Calculated properties

r2SCAN gives NiPt6Ag in P4/mmm a mean Bader charge (Ni) of 0.59 e, a mean Bader charge (Pt) of -0.15 e and a mean Bader charge (Ag) of 0.33 e. r2SCAN predicts that Zn$_{2}$Ga$_{3}$Al$_{2}$ in No. 71 has a mean Bader charge (Zn) of -0.02 e, a mean Bader charge (Ga) of -0.60 e and a mean Bader charge (Al) of 0.93 e. r2SCAN predicts that Ca$_{3}$IrZn$_{3}$ in No. 12 has a mean Bader charge (Ca) of 1.33 e, a mean Bader charge (Ir) of -1.79 e and a mean Bader charge (Zn) of -0.74 e. r2SCAN gives Pr$_{3}$TaO$_{7}$ in No. 63 a mean Bader charge (Pr) of 2.23 e, a mean Bader charge (Ta) of 3.01 e and a mean Bader charge (O) of -1.39 e. r2SCAN predicts that Cu$_{2}$MgSn$_{3}$S$_{8}$ in No. 166 has a mean Bader charge (Cu) of 0.60 e, a mean Bader charge (Mg) of 1.69 e, a mean Bader charge (Sn) of 1.66 e and a mean Bader charge (S) of -0.99 e. r2SCAN predicts that AgSb$_{2}$S$_{4}$ in No. 15 has a mean Bader charge (Ag) of 0.51 e, a mean Bader charge (Sb) of 1.37 e and a mean Bader charge (S) of -0.81 e. r2SCAN predicts that Bi$_{4}$Pd$_{6}$O$_{19}$ in No. 197 has a mean Bader charge (Bi) of 2.07 e, a mean Bader charge (Pd) of 1.53 e and a mean Bader charge (O) of -0.92 e. r2SCAN+U predicts that NaCeIn$_{2}$I$_{6}$ in No. 146 has a mean Bader charge (Na) of 0.88 e, a mean Bader charge (Ce) of 1.86 e, a mean Bader charge (In) of 0.67 e and a mean Bader charge (I) of -0.68 e. r2SCAN gives Sr$_{3}$In$_{9}$Ge$_{2}$ in No. 71 a mean Bader charge (Sr) of 1.36 e, a mean Bader charge (In) of -0.31 e and a mean Bader charge (Ge) of -0.65 e. r2SCAN+rVV10 predicts that YBiTe in No. 129 has a mean Bader charge (Y) of 1.77 e, a mean Bader charge (Bi) of -0.52 e and a mean Bader charge (Te) of -1.26 e. r2SCAN gives Ni$_{12}$Al$_{3}$Si in No. 123 a mean Bader charge (Ni) of -0.55 e, a mean Bader charge (Al) of 2.05 e and a mean Bader charge (Si) of 0.45 e. r2SCAN gives Ti$_{3}$Mn$_{2}$RuSi$_{3}$ in No. 38 a mean Bader charge (Ti) of 1.38 e, a mean Bader charge (Mn) of -0.07 e, a mean Bader charge (Ru) of -1.12 e and a mean Bader charge (Si) of -0.96 e. r2SCAN+rVV10 gives monoclinic Bi2 Ce1 Rb3 S6 in C2/m a mean Bader charge (Rb) of 0.80 e, a mean Bader charge (Ce) of 1.88 e, a mean Bader charge (Bi) of 1.38 e and a mean Bader charge (S) of -1.17 e. r2SCAN gives In$_{2}$Ga$_{17}$ in No. 166 a mean Bader charge (In) of 0.31 e and a mean Bader charge (Ga) of -0.04 e. r2SCAN gives KAg2RhF6 in R-3 a mean Bader charge (K) of 0.89 e, a mean Bader charge (Ag) of 0.79 e, a mean Bader charge (Rh) of 1.66 e and a mean Bader charge (F) of -0.69 e. r2SCAN+rVV10 gives WS$_{2}$ in No. 187 a mean Bader charge (W) of 1.46 e and a mean Bader charge (S) of -0.73 e. r2SCAN+rVV10 predicts that BeSnF$_{4}$ in No. 11 has a mean Bader charge (Be) of 1.78 e, a mean Bader charge (Sn) of 1.67 e and a mean Bader charge (F) of -0.86 e. r2SCAN+rVV10 gives Rb2TlTeS in P21/m a mean Bader charge (Rb) of 0.79 e, a mean Bader charge (Tl) of 0.37 e, a mean Bader charge (Te) of -0.76 e and a mean Bader charge (S) of -1.19 e. r2SCAN gives Ba$_{2}$Ga$_{7}$Si in No. 115 a mean Bader charge (Ba) of 1.23 e, a mean Bader charge (Ga) of -0.27 e and a mean Bader charge (Si) of -0.53 e. r2SCAN+rVV10 gives β-KBiSe$_{2}$ a mean Bader charge (K) of 0.79 e, a mean Bader charge (Bi) of 1.20 e and a mean Bader charge (Se) of -0.99 e. r2SCAN+U gives Sr$_{2}$Co$_{2}$O$_{5}$ in No. 6 a mean Bader charge (Sr) of 1.61 e, a mean Bader charge (Co) of 1.53 e and a mean Bader charge (O) of -1.26 e. r2SCAN+rVV10 gives Ba$_{3}$Bi$_{6}$GeSe$_{13}$ in No. 11 a mean Bader charge (Ba) of 1.45 e, a mean Bader charge (Bi) of 1.12 e, a mean Bader charge (Ge) of 0.79 e and a mean Bader charge (Se) of -0.91 e. r2SCAN gives Sc$_{2}$Co$_{2}$Ga$_{3}$ in No. 12 a mean Bader charge (Sc) of 1.52 e, a mean Bader charge (Co) of -1.01 e and a mean Bader charge (Ga) of -0.34 e. r2SCAN+rVV10 predicts that triclinic Br8 Hg2 W1 in P-1 has a mean Bader charge (Hg) of 0.64 e, a mean Bader charge (W) of 1.80 e and a mean Bader charge (Br) of -0.38 e.